Calculated properties

Crystal  Symmetry  Case  Method  Remark  Result  measured
MnFeAl2Sn2  P-4m2  -  PET-OMat-S (machine-learned potential)  without LO-TO splitting  top optical phonon 303 cm⁻¹  -
YFe2Si2  I4/mmm  In substituting for Si, 1 in 10  LDA  doubtful: it includes the strain energy of another functional's geometry  substitution energy 2.94 eV  -
kyanite (Al₂SiO₅)  -  neutral Al vacancy (site 3 of 4), 32-atom supercell  LDA  -  calculated widest gap near the Fermi level 4.939 eV; calculated gap between filled and empty levels 0.000 eV  undoped Al2SiO5 (kyanite, P-1): band gap 9.4 eV (300 K, normal-incidence specular reflectance)
alpha-SnO  P4/nmm  -  r2SCAN+rVV10  -  density of states within about 0.4 eV of the Fermi level 0.038 states/eV per atom  -
ZnSnSb2  R3m  (11-20) surface, 4.4 Å film  LDA  -  surface energy 0.54 J/m²  -
La₃ScGe₃(112̄0) slab  P6̄m2, #187  slab thickness = 9.4 Å  r²SCAN  -  surface energy 1.05 J/m²  -
Ge₂SnN₄  Pm, #6  -  MACE-MPA-0 (machine-learned potential)  -  shear modulus (Hill average) 49.67 GPa; Young's modulus (Hill average) 133.3 GPa; highest zone-centre vibration of the computed cell 785.7 cm⁻¹  -
Y₃ScB₈  P6/mmm, #191  -  rSCAN  -  density of states within about 0.4 eV of the Fermi level 0.294 states/eV per atom  -